Calculated properties

## Bi2InAg3O6 (space group C2/m)
SevenNet-0 (machine-learned potential) results
remark: doubtful: the cell and its end members may not have kept one structure
mixing enthalpy with respect to R-3m AgInO2 and R-3m AgBiO2: 3.982 meV/atom

## Ag3In2BiO6 (space group C2/m)
HSE06 hybrid DFT results
remark: doubtful: it includes the strain energy of another functional's geometry
mixing enthalpy with respect to R-3m AgInO2 and R-3m AgBiO2: -2.583 meV/atom